Task: estimate the DFT (r2SCAN) result for Sr₅Pb₄ (Pnma, No. 62).
Answer: formation energy -0.69 eV per atom

Q: What does DFT (r2SCAN) give for ScZr2Ag (P4mm)?
A: The formation energy is -0.08 eV per atom.

Q: What does DFT (r2SCAN) give for SrIrZnGa (R3m, No. 160)?
A: The formation energy is -0.48 eV per atom.

Q: What does r²SCAN+U give for Sr₂Cu₂CoO₇ (P1, No. 1)?
A: The formation energy is -1.50 eV per atom.

Q: What does DFT (r2SCAN) give for Ba₂Ag₄Sn₃Bi (P-4m2, No. 115)?
A: The formation energy is -0.41 eV per atom.

Task: estimate the DFT (r2SCAN) result for Mg₂Pd₂Sn (P4/mbm, No. 127).
Answer: formation energy -0.56 eV per atom

Task: estimate the DFT (r2SCAN) result for Pb₃RuO₇ (Cmmm, No. 65).
Answer: formation energy -1.10 eV per atom

Q: What does DFT (r2SCAN) give for Ca3PaN4 (P2/c)?
A: The formation energy is -1.40 eV per atom.

Task: estimate the DFT (r2SCAN) result for SrBiCuS3 (Pnma).
Answer: formation energy -1.07 eV per atom

Q: What does DFT (r2SCAN) give for NaZrVO₅ (C2/c, No. 15)?
A: The formation energy is -2.94 eV per atom.

Task: estimate the DFT (r2SCAN) result for Ca₃AgGe₃ (C2/m, No. 12).
Answer: formation energy -0.67 eV per atom

Task: estimate the DFT (r2SCAN) result for K₂NaNbO₄ (I-4, No. 82).
Answer: formation energy -2.38 eV per atom

Q: What does DFT (r2SCAN) give for Ti₄Ni₂Pd₃ (C2/m, No. 12)?
A: The formation energy is -0.44 eV per atom.

Task: estimate the DFT (r2SCAN) result for Pt2CuGe (P4/mmm).
Answer: formation energy -0.25 eV per atom

Task: estimate the DFT (r2SCAN) result for Nb₆Zn₇ (R-3m, No. 166).
Answer: formation energy -0.20 eV per atom

Task: estimate the DFT (r2SCAN) result for La₂Ni₃AuSn₄ (P-4m2, No. 115).
Answer: formation energy -0.60 eV per atom

Task: estimate the r²SCAN+rVV10 result for La₈Ir₃PtTe₄ (R-3m, No. 166).
Answer: formation energy -1.35 eV per atom

Task: estimate the DFT (r2SCAN) result for Sr3Au4Zn2Al2 (P-3m1).
Answer: formation energy -0.58 eV per atom

Task: estimate the DFT (r2SCAN) result for Y2RhPtGa4 (Amm2).
Answer: formation energy -0.93 eV per atom

Task: estimate the r²SCAN+U result for CrHfTiO₆ (P4₂nm, No. 102).
Answer: formation energy -3.00 eV per atom

Task: estimate the r²SCAN+rVV10 result for Ba₆S₅F (C2/m, No. 12).
Answer: formation energy -2.52 eV per atom

Q: What does DFT (r2SCAN) give for WFe₄Ni (F-43m, No. 216)?
A: The formation energy is 0.20 eV per atom.

Q: What does DFT (r2SCAN) give for YIrSi₃ (I4mm, No. 107)?
A: The formation energy is -0.83 eV per atom.

Task: estimate the DFT (r2SCAN) result for Ta3Mn3N (I41md).
Answer: formation energy -0.51 eV per atom